DFT results

Task: estimate the PET-OMat-S (machine-learned potential) result for Hf6GeAs2 in P-62m.
Answer: Hill-averaged shear modulus GH 65.21 GPa, modulus of elasticity (Hill average) 168.3 GPa, elastic stiffness constant C11 219.7 GPa, elastic stiffness constant C12 91.37 GPa, elastic stiffness constant C13 100.5 GPa and elastic stiffness constant C33 183.6 GPa

Task: estimate the PET-OMAD-S (machine-learned potential) result for RuInPb in No. 74.
Answer: Hill-averaged shear modulus GH 35.94 GPa, modulus of elasticity (Hill average) 96.37 GPa, frequency of the highest optical mode at Γ in the computed cell 221.3 cm⁻¹, Poisson's ratio (Hill) 0.341, speed of sound (longitudinal, polycrystalline) 3.740 km s⁻¹ and transverse elastic wave velocity in the polycrystal 1.838 km s⁻¹

Q: What does MACE-MPA-0 (machine-learned potential) give for Au3Ag2Zn2 in No. 12?
A: The Hill-averaged shear modulus GH is 19.73 GPa, the modulus of elasticity (Hill average) is 55.37 GPa, the Poisson's ratio (Hill) is 0.403, the speed of sound (longitudinal, polycrystalline) is 3.057 km s⁻¹, the transverse elastic wave velocity in the polycrystal is 1.232 km s⁻¹ and the θD^el is 161.2 K.

Task: estimate the HISS result for Li3AcP2 in No. 164.
Answer: Hill-averaged shear modulus GH 44.52 GPa, modulus of elasticity (Hill average) 106.5 GPa, elastic stiffness constant C11 122.6 GPa, elastic stiffness constant C12 23.74 GPa, elastic stiffness constant C13 23.06 GPa and elastic stiffness constant C33 140.6 GPa